At the PBEsol level, orthorhombic Al1 As4 Ga5 Sb2 in Pmm2, orthorhombic shows a shear modulus (Hill average) of 37.32 GPa, a Young's modulus (Hill average) of 93.44 GPa, a Poisson's ratio (Hill average) of 0.252 and a Vickers hardness (empirical estimate) of 5.636 GPa.
According to SevenNet-l3i5 (machine-learned potential), cubic As1 Pt1 Sb1 in P2$_1$3, cubic has a shear modulus (Hill average) of 34.63 GPa, a Young's modulus (Hill average) of 94.16 GPa, an elastic constant C11 of 163.9 GPa, an elastic constant C12 of 85.86 GPa, an elastic constant C44 of 31.98 GPa and a Poisson's ratio (Hill average) of 0.360.
At the PET-OMat-S (machine-learned potential) level, monoclinic Co1 La2 Si2 in C2/m, monoclinic shows a shear modulus (Hill average) of 31.40 GPa, a Young's modulus (Hill average) of 82.86 GPa, a highest zone-centre vibration of the computed cell of 371.9 cm⁻¹, a Poisson's ratio (Hill average) of 0.319, a longitudinal speed of sound in a polycrystal of 4.490 km/s and a transverse speed of sound in a polycrystal of 2.313 km/s.
According to PBEsol, trigonal ordered Ga$_{0.5}$Al$_{0.5}$P$_{0.75}$Sb$_{0.25}$ in P3m1, trigonal has a shear modulus (Hill average) of 37.24 GPa, a Young's modulus (Hill average) of 95.64 GPa, an elastic constant C11 of 124.8 GPa, an elastic constant C12 of 54.90 GPa and an elastic constant C13 of 37.66 GPa.
According to PBEsol, orthorhombic F5 H1 Hf1 K2 in Amm2, orthorhombic has a shear modulus (Hill average) of 24.51 GPa, a Young's modulus (Hill average) of 63.98 GPa, a highest zone-centre vibration of the computed cell of 1199 cm⁻¹, a Poisson's ratio (Hill average) of 0.305, a longitudinal speed of sound in a polycrystal of 4.216 km/s and an elastic Debye temperature of 314.1 K.
According to PET-OMat-S (machine-learned potential), rhombohedral ordered Ba$_{0.5}$Sr$_{0.5}$TlI$_3$ in R3, rhombohedral has a shear modulus (Hill average) of 3.53 GPa, a Young's modulus (Hill average) of 9.71 GPa, an elastic constant C11 of 17.98 GPa, an elastic constant C12 of 11.76 GPa, an elastic constant C13 of 10.66 GPa and an elastic constant C33 of 14.68 GPa.
According to PET-MAD-S 1.6 (machine-learned potential), rhombohedral Ca2 Ir3 Rh1 in R-3m, rhombohedral has a shear modulus (Hill average) of 63.18 GPa, a Young's modulus (Hill average) of 167.1 GPa, an elastic constant C11 of 253.9 GPa, an elastic constant C12 of 138.8 GPa, an elastic constant C13 of 91.96 GPa and an elastic constant C33 of 262.3 GPa.
According to PET-OMAD-S (machine-learned potential), orthorhombic ordered Y$_3$RhAl$_{0.5}$In$_{2.5}$Ge$_2$ in Amm2, orthorhombic has a shear modulus (Hill average) of 49.23 GPa, a Young's modulus (Hill average) of 123.4 GPa, a highest zone-centre vibration of the computed cell of 264.9 cm⁻¹, an energy of mixing from Y3RhAl3Ge2 and Y3RhIn3Ge2 in the P-62m structure of 1.208 meV/atom, a Poisson's ratio (Hill average) of 0.254 and a longitudinal speed of sound in a polycrystal of 4.565 km/s.